Simulation summary

tetragonal Ca2Lu2O5 [P4/mmm] was studied in HISS+SOC, where its calculated Eg (direct) equals 4.062 eV.

Within PBEsol, YZn2AlGa [Pma2] is found to have a calculated bandgap energy of 0.00 eV.